Computed values

indium monotelluride-II, r2SCAN-relaxed structure by r²SCAN + Boltzmann transport with a constant relaxation time (remark: this method missed its lab check on Hall coefficients for a constant mean free path; without dispersion, so weakly bound layers or chains may lie too far apart) => ordinary weak-field Hall coefficient at 295 K (negative if electron-like) -3.77 ×10⁻¹⁰ m³/C
gaseous Cu(NH2NH) by ωB97X-D3(BJ) => dipole moment 4.08 D